First-principles data

Formula & Case & Functional & Remark & Result \\
\hline
V_O with added H near the a-HfO$_{2}$/a-InGaZn$_{4}$O$_{7}$ interface & 0.6 Å into the amorphous InGaZn4O7 from interface 1 & HSE06 & one site in one model; one charge is only metastable; the glass itself may hold the carrier; the passivant doesn't stay bonded at the defect; a nearby site is lower; a lower state of another sort isn't counted; includes a wider rearrangement of the stack; its depth differs with its charge; this method missed its lab check & (+3/+1) charge transition level above the VBM of amorphous InGaZn$_{4}$O$_{7}$ 3.24 eV \\
substitutional N on an O site near the amorphous Al$_{2}$O$_{3}$/amorphous InGaZn$_{4}$O$_{7}$ interface & 6.4 Å into the amorphous InGaZn4O7 from interface 1 & r2SCAN & one site in one model; a metastable level in HSE06; the glass itself may hold the carrier; the same calculation in HSE06 missed its lab check & (0/-1) charge transition level above the VBM of amorphous InGaZn$_{4}$O$_{7}$ 0.26 eV \\